P42/nmc-phase HfO2 with 75% Zr on the cation sublattice, dopants filling neighbouring cation planes one by one, the planes normal to the c axis of the polar phase, Zr24Hf8O64 periodic cell, no epitaxial constraint, relaxed lattice by HSE06 -> shortest axis of the pseudocubic unit cell 5.070 Å, second-longest pseudocubic lattice parameter 5.070 Å, max(apc, bpc, cpc) 5.197 Å
monoclinic ZrO2, space group P21/c, doped with lutetium (6.25% of cation sites) and containing 1.56% compensating oxygen vacancies, fully relaxed Zr30Lu2O63 supercell, one special quasi-random structure by HSE06 (remark: not checked against measurements) -> shortest axis of the pseudocubic unit cell 5.165 Å, second-longest pseudocubic lattice parameter 5.208 Å, max(apc, bpc, cpc) 5.331 Å
Te-substituted HfO2 (monoclinic, P21/c) with a Te cation fraction of 12.5%, fully relaxed Hf28Te4O64 supercell, one special quasi-random structure by HSE06 (remark: not checked against measurements) -> shortest axis of the pseudocubic unit cell 5.169 Å, second-longest pseudocubic lattice parameter 5.182 Å, max(apc, bpc, cpc) 5.364 Å
(Sc, W)-codoped t-HfO2 (P42/nmc) with dopants on 6.25% and 3.12% of cation sites, respectively, fully relaxed Hf29Sc2WO64 supercell, one special quasi-random structure by r2SCAN+rVV10 (remark: not checked against measurements) -> shortest axis of the pseudocubic unit cell 5.047 Å, second-longest pseudocubic lattice parameter 5.048 Å, max(apc, bpc, cpc) 5.172 Å
polar orthorhombic (Pca21) ZrO2 with Y on 6.25% of the cation sites and Ta on 6.25% of the cation sites, polar-phase (001) in-plane lattice, ε∥ = +2%, this phase in its lowest-energy epitaxial orientation, single quasirandom Zr28Y2Ta2O64 supercell by LDA (remark: not checked against measurements) -> shortest axis of the pseudocubic unit cell 4.953 Å, second-longest pseudocubic lattice parameter 5.124 Å, max(apc, bpc, cpc) 5.320 Å
Pbca-HfO2 (antipolar orthorhombic polymorph), film constrained in plane to the (001) net of the polar phase, biaxially strained by -3%, in its own energetically favored orientation by r2SCAN+rVV10 (remark: not checked against measurements) -> shortest axis of the pseudocubic unit cell 4.868 Å, second-longest pseudocubic lattice parameter 5.074 Å, max(apc, bpc, cpc) 5.261 Å
monoclinic ZrO2, space group P21/c, doped with iron (6.25% of cation sites) and containing 1.56% compensating oxygen vacancies, fully relaxed Zr30Fe2O63 supercell, one special quasi-random structure by LDA (remark: not checked against measurements) -> shortest axis of the pseudocubic unit cell 5.086 Å, second-longest pseudocubic lattice parameter 5.153 Å, max(apc, bpc, cpc) 5.244 Å
Hf0.5Zr0.5O2 in the tetragonal P42/nmc structure with Ga replacing 18.8% of the cations, charge-balanced by vacancies on 4.69% of the O sites, fully relaxed Hf13Zr13Ga6O61 supercell, one special quasi-random structure by LDA (remark: not checked against measurements; the tetragonal cell is distorted, and is tetragonal only on average) -> shortest axis of the pseudocubic unit cell 4.988 Å, second-longest pseudocubic lattice parameter 5.026 Å, max(apc, bpc, cpc) 5.107 Å
antipolar orthorhombic (Pbca) HfO2 doped with 6.25 cat.% Si, polar-phase (111) in-plane lattice, ε∥ = 0%, this phase in its lowest-energy epitaxial orientation, single quasirandom Hf30Si2O64 supercell by r2SCAN (remark: not checked against measurements) -> shortest axis of the pseudocubic unit cell 5.002 Å, second-longest pseudocubic lattice parameter 5.049 Å, max(apc, bpc, cpc) 5.217 Å
niobium- and nitrogen-doped HfO2 in the nonpolar Pbcn o-phase (3.12% of cation sites and 1.56% of anion sites, respectively), fully relaxed Hf31NbO63N supercell, one special quasi-random structure by PBEsol (remark: not checked against measurements) -> shortest axis of the pseudocubic unit cell 4.901 Å, second-longest pseudocubic lattice parameter 5.195 Å, max(apc, bpc, cpc) 5.716 Å
antipolar o-Hf0.5Zr0.5O2 (Pbca) with 6.25% Sm cation substitution compensated by 1.56% vacancies on the O sublattice, fully relaxed Hf15Zr15Sm2O63 supercell, one special quasi-random structure by LDA (remark: not checked against measurements) -> shortest axis of the pseudocubic unit cell 4.990 Å, second-longest pseudocubic lattice parameter 5.049 Å, max(apc, bpc, cpc) 5.212 Å
(Y, P)-codoped t-HfO2 (P42/nmc) with dopants on 9.38% and 9.38% of cation sites, respectively, fully relaxed Hf26Y3P3O64 supercell, one special quasi-random structure by LDA (remark: not checked against measurements; the tetragonal cell is distorted, and is tetragonal only on average) -> shortest axis of the pseudocubic unit cell 5.027 Å, second-longest pseudocubic lattice parameter 5.060 Å, max(apc, bpc, cpc) 5.105 Å